First-principles data

r2SCAN gives the (110) surface of β-LiPb (space group Pm-3m) (17.6 Å film) a computed band-gap energy of 0.00 eV.